First-principles data

- Sc4CTeS (space group Imma): r²SCAN ΔH_f -1.07 eV/atom